Computed values

## NiPtTe$_2$ [#164], (10-10) surface plane, slab thickness = 14.5 Å
PBE results
mean NN distance: 2.687 Å
distance between the top and bottom atomic planes of the slab: 13.06 Å
minimum interatomic distance: 2.638 Å

## ordered Ga$_{0.2}$Al$_{0.8}$P [#119], (1 0 0) surface plane, slab thickness = 3.9 Å
PBE results
mean NN distance: 2.301 Å
distance between the top and bottom atomic planes of the slab: 2.537 Å
minimum interatomic distance: 2.298 Å

## MoSeTe [#160], sheet, thickness of 3 layers
PBE+D3(BJ) results
mean NN distance: 2.595 Å
z$_{max}$ − z$_{min}$ of the atomic positions: 16.59 Å
mean spacing of neighbouring layers: 6.551 Å

## Au$_2$InSn [#31], (1 0 0) surface plane, slab thickness = 8.1 Å
PBEsol results
mean NN distance: 2.788 Å
distance between the top and bottom atomic planes of the slab: 6.138 Å
minimum interatomic distance: 2.780 Å

## CaSn [#63], (1 0 0) surface plane, slab thickness = 9.6 Å
PBE results
mean NN distance: 3.078 Å
distance between the top and bottom atomic planes of the slab: 7.215 Å
minimum interatomic distance: 2.856 Å

## S$_2$SeSn$_2$Te [#8], sheet, 1-layer
rVV10 results
mean NN distance: 2.707 Å
z$_{max}$ − z$_{min}$ of the atomic positions: 3.455 Å
length of lattice vector a: 3.787 Å
cell length b: 6.810 Å

## AlCuGa [#216], (1 1 0) surface plane, slab thickness = 8.1 Å
PBEsol results
mean NN distance: 2.492 Å
distance between the top and bottom atomic planes of the slab: 6.313 Å
minimum interatomic distance: 2.478 Å

## ordered In$_{0.4}$Ga$_{0.6}$As [#160], (11-20) surface plane, slab thickness = 4.1 Å
PBEsol results
mean NN distance: 2.441 Å
distance between the top and bottom atomic planes of the slab: 2.829 Å
minimum interatomic distance: 2.395 Å

## SeTe$_5$Zn$_6$ [#5], (1 0 0) surface plane, slab thickness = 12.7 Å
PBEsol results
mean NN distance: 2.534 Å
distance between the top and bottom atomic planes of the slab: 11.03 Å
minimum interatomic distance: 2.399 Å

## Al$_2$OsRh [#225], (1 1 0) surface plane, slab thickness = 12.7 Å
PBEsol results
mean NN distance: 2.558 Å
distance between the top and bottom atomic planes of the slab: 10.57 Å
minimum interatomic distance: 2.540 Å

## ScAu2 [I4/mmm], (100) surface, 3.5 Å film
PBEsol results
mean NN distance: 2.682 Å
distance between the top and bottom atomic planes of the slab: 1.939 Å
minimum interatomic distance: 2.682 Å

## MoP$_3$TaW [#38], (0 1 0) surface plane, slab thickness = 8.1 Å
PBEsol results
mean NN distance: 2.427 Å
distance between the top and bottom atomic planes of the slab: 6.856 Å
minimum interatomic distance: 2.366 Å